DFT results

compound; symmetry; system; functional; remark; result
methyl-terminated OSG (SiCOH) with Me/Si ≈ 0.67 (Si27C18O45H54 cell); -; reaction Si-CH3 + NH3 → Si-NH2 + CH4 of one molecule with one Si-CH3 bond, one typical bond, r = 1.84 Å, θ(Si–C–X) = 109°/110°/113°, nearest neighbors of attacked Si: 3 O and 1 C, of leaving C: 3 H and 1 Si; r²SCAN+rVV10; "this method missed its lab check on reaction energies; the glass is a bond-switching model"; reaction energy (relative to the gas-phase molecule and pristine glass, by-product in the gas phase, negative if exothermic) -0.72 eV
gas-phase ion-pair formation e⁻ + TeH(SMe) → TeH⁻ + SMe⁺ + e⁻; -; -; r²SCAN-D4//ωB97X-D3(BJ); not checked against measurements; thermochemical threshold at 0 K 9.10 eV
peroxide center from intrinsic hole trapping in amorphous InGaZnO4 (q = +2); -; on atoms within a few Å of an O site at the top of the valence band, originally bonded to Zn at 1.97 Å, Ga at 1.99 Å, In at 2.13 Å, Zn at 2.16 Å, Fermi level at the conduction band minimum, against the perfect film; DD-PBE0; "a learned potential made the glass; not checked against measurements, and a related check on crystals missed; one site in one model"; ΔEf (charge +2) 4.00 eV
gaseous Ni(tmeda)Cl2; -; 10 Pa in 100 Pa of N2, tmeda: tetramethylethylenediamine; unimolecular rate theory on ωB97M(2)//PBE0-D3(BJ); the same calculation in ωB97M-V missed its lab check on main-group rates; "upper-limit log10 k_tot (k_tot in s⁻¹), single-step unimolecular dissociation, all channels, 100 °C -14.6; upper-limit log10 k_tot (k_tot in s⁻¹), single-step unimolecular dissociation, all channels, 200 °C -7.6; upper-limit log10 k_tot (k_tot in s⁻¹), single-step unimolecular dissociation, all channels, 300 °C -3.0; upper-limit log10 k_tot (k_tot in s⁻¹), single-step unimolecular dissociation, all channels, 400 °C 0.2; T(k_tot,upper = 0.01 s⁻¹) for one-step unimolecular decomposition 330 °C"
gas-phase dissociative ionization e⁻ + AgMe → Ag⁺ + CH3 + 2 e⁻; -; -; B2GP-PLYP-D3(BJ)//ωB97X-D3(BJ); not checked against measurements; thermochemical threshold at 0 K 9.34 eV
platinum (111) surface, bare before adsorption, with 5.0 × 10¹⁴ H atoms/cm² adsorbed; -; reaction H(g) → H(surface), in-plane supercell area: 0.80 nm2; r²SCAN+rVV10; "this method missed its lab check; r2SCAN+rVV10's magnetism here may be an artefact"; integral reaction energy at this coverage, averaged from zero coverage -2.90 eV
amorphous HfO2 with 6.7 OH per nm²; -; "reaction O-H* + Hf(OtBu)4 → O-Hf(OtBu)3* + tBuOH (Hf(OtBu)4 = tetrakis(tert-butoxo)hafnium) at a full inhibitor layer of aniline (bound by aniline + OH* → C6H6N* + H2O; 4.2 per nm²), 1.19 nm² cell, gas at 10 Pa"; transition-state theory on HSE06-D3(BJ)//r²SCAN+rVV10; "not checked against measurements; a surface atom is drawn up, over an unknown barrier; an unconfirmed saddle; one patch of a glass that a learned potential made; with estimated vibrations"; "log10(k_rev/s⁻¹) at 250 °C 10.3; log10 of the reactive uptake coefficient at 250 °C -27.3"
gaseous SnCl(OH)3; -; -; PBE0-D3(BJ); -; "Sn-Cl bond length (central atom to ligand) 2.307 Å; Sn-O bond length (central atom to ligand) 1.935 Å; IAO net atomic charge on the central tin atom 1.75 e; Q_Bader of the central Sn 2.38 e"
amorphous ternary oxide containing indium and zinc in a mole ratio of 1 to 3; -; "In atom (bonded to 5 O; to 6 O without the defect; 2.62 Å from the defect) at an O vacancy (charge 0; the missing O was bonded to 2 In and 2 Zn; nearest metals Zn at 1.6 Å, In at 2.0 Å, Zn at 2.2 Å, In at 2.6 Å and Zn at 2.7 Å)"; LAK on r²SCAN geometries; "such values missed their lab check, which had only other elements; a learned potential made the glass; it may ionize in a larger cell"; ¹¹⁵In nuclear quadrupole coupling constant (C_Q) 314 MHz
Ti ad-cluster of 3 atoms on W(110); -; putative global minimum, unreacted with the surface; r²SCAN+rVV10; this method missed its lab check; "per-atom dissociation energy of the supported cluster into isolated adatoms 0.11 eV; adatom detachment energy (one atom, final state an isolated adatom) 0.30 eV; formation energy per atom with respect to bulk metal -0.38 eV; average binding energy per atom of the supported cluster, free-atom reference (positive = bound) 5.25 eV"
reaction Mo(CH2CHCH2)Cp(CO)2(g) + 1/8 (CH3)3CNH2(g) → Mo(s) + 11/4 CH3CCH(g) + 1/8 CH3CN(g) + 2 CO(g); -; -; r²SCAN+rVV10//rev-vdW-DF2; this method missed its lab check, putting depositions too far uphill; "reaction energy from total electronic energies 6.75 eV; Gibbs reaction energy at 200 °C, all gases at 1 bar each 3.34 eV; Gibbs reaction energy at 300 °C, all gases at 1 bar each 2.70 eV; Gibbs reaction energy at 400 °C, all gases at 1 bar each 2.07 eV"
ZB InP; -; point defect Al_In, charge-neutral; PBEsol; -; "distance between Al and its 4 nearest P neighbours 2.41 Å; force constant k of the Al–P stretch (4 nearest P atoms) 5.2 eV/Å²"
Cl-terminated Si(100)-(2×1) (one Cl per dimer atom); -; "C atom (in C4H10Al; bonded to 3 H and C; one of 2 alike) of reacted AlEt3 (split into C4H10AlCl (with Cl from the slab, with no bond to the surface) and C2H5 (on Si)), adsorption density 0.85 nm⁻²"; r²SCAN+rVV10; other products may be lower; "d_C-H 1.09 Å; internuclear distance of the carbon-carbon bond 1.53 Å; Δz above the uppermost heavy atom of the adsorbate-free surface 3.3 Å"
bixbyite In2O3; -; point defect F_i, q = -1; r2SCAN; -; "on-site spring constant k_min of fluorine in the most compliant direction 4.9 eV/Å²; intermediate principal on-site spring constant k_mid of fluorine 11.4 eV/Å²; largest eigenvalue of the on-site force-constant matrix of F 11.4 eV/Å²"
aluminum (111) surface, bare before adsorption, with 7.3 × 10¹⁴ H atoms/cm² adsorbed; -; in-plane supercell area: 0.83 nm2; r²SCAN+rVV10; "a rebuilt layer, which a real surface needn't reach; from a provisional projection"; "average ICOHP per intact Al–Al back bond before the surface is modified, for a lifted surface Al that goes on to bind 4 added H -2.22 eV; mean ICOHP of the surviving back bonds to aluminum after modification, for a lifted surface aluminum atom bonded to 4 of the added hydrogen atoms -0.76 eV"
GaN; P6_3mc, #186; 90° basal-plane Shockley partial, b = 1/3⟨1-100⟩, line direction ⟨11-20⟩, slip plane (0001), lowest-energy core structure found, dislocation dipole array with core separation 15 Å; r2SCAN; not checked against measurements; "min. bond angle (Ga core) 65 deg; max. bond angle, Ga dislocation core 144 deg; lower bound of the signed atomic volume change (Voronoi, vs. bulk) at the gallium core -3.7 %; max. ΔV/V_bulk of the atomic Voronoi cells at the Ga core 20.4 %"
adsorbed CHCHCHCHCH on Al-terminated θ-CuAl2(001); -; -; rev-vdW-DF2; -; "net atoms-in-molecules (AIM) charge of the adsorbate -3.44 e; change in work function due to adsorption of one adsorbate per 1.46 nm² -0.03 eV; harmonic ν_max of the adsorbate 2969 1/cm"
5-layer stack of MoS2 in AbA BcB CbC BaB AcA stacking; -; site order: bottom to top, uppercase = anion; LDA; not checked against measurements; "lattice constant a (taken from the isolated layer and kept fixed) 3.120 Å; dipole potential step (upper vacuum relative to lower vacuum) -250.3 mV; out-of-plane polarization P_2D (positive upward) -2.216 pC/m"
aqueous half-reaction [MoO2(H2O)4]²⁺ + e⁻ ⇌ [MoO(OH)2(H2O)3]⁺; -; -; ωB97M-V/SMD//B3LYP-D4 with no outer waters and a literature proton hydration energy; "this method missed its lab check; the method's mean absolute error on like measurements is 0.49 V"; standard redox potential (vs. SHE) 1.19 V
cyclo[C(C)CCHC(CC)CHCH] adsorbed on Ru(0001) precovered with 9.8 O per nm²; -; periodic surface cell of 1.02 square nanometres; optB88-vdW//rev-vdW-DF2; "the same calculation in rev-vdW-DF2 missed its lab check on clean surfaces; the layer rearranges into a higher form than its reference, and a lower one may exist"; "formation energy with CH4(g) and H2(g) as reference states 13.75 eV; ΔΔE_ads vs. clean surface (positive = weaker binding) 3.43 eV"
gas-phase dissociation IrCp(CO)(PH3) → IrCp(CO) + PH3; -; -; B2GP-PLYP-D3(BJ)//ωB97X-D3(BJ); "not checked against measurements; a ground state's spin is unsure"; dissociation energy at 0 K 2.84 eV
NiAl; Pm-3m, #221; 1/2[1-11](110) slip, normal strain of −3% across the plane (negative = compressive), σ⊥ held at the resulting value and its work included; LDA on r²SCAN geometries; not checked against measurements; "unstable stacking energy, atoms relaxed only perpendicular to the fault plane 1107 mJ/m²; GSFE at full slip (normal relaxation only) 970 mJ/m²"
amorphous In-Ga-Zn-O (In:Ga:Zn = 1:1:4); -; In atom (bonded to 6 O at 2.18 to 2.38 Å), quenched structure 2, no defects; LAK on r²SCAN geometries; "such values missed their lab check, which had only other elements; a learned potential made the glass"; ¹¹⁵In nuclear quadrupole coupling constant (C_Q) 231 MHz
RhSi; Pnma; O migration by the interstitial mechanism, in the fastest direction, along [010]; r²SCAN + harmonic transition-state theory; "not checked against measurements; rough, as the barrier is comparable to kT"; "log₁₀ D (D in m²/s) at 100 °C -8.0; log₁₀ D (D in m²/s) at 400 °C -7.3; log₁₀ D (D in m²/s) at 800 °C -7.0; apparent activation energy of the diffusion coefficient at 400 °C 0.11 eV; log10 D0 (D0 in m²/s, T = 400 °C) -6.5"